DFT results

When AsS2 in P-3m1 is calculated with MS0 (remark: doubtful: it includes the strain energy of another functional's geometry), the energy relative to the C2/m structure is 101.3 meV/atom.